Simulation summary

Formula & Symmetry & Case & Method & Highest power factor over relaxation time (300 K) [×10¹⁰ W/(m K² s)] & Highest power factor over relaxation time (600 K) [×10¹⁰ W/(m K² s)] & Highest power factor over relaxation time (900 K) [×10¹⁰ W/(m K² s)] \\
\hline
Rb2(N3)I & P4/mbm & electrons & r2SCAN+SOC & 5.7 & 16 & 25 \\
BeCdSi2As4 & No. 82 & holes & r2SCAN+SOC & 12 & 43 & 75 \\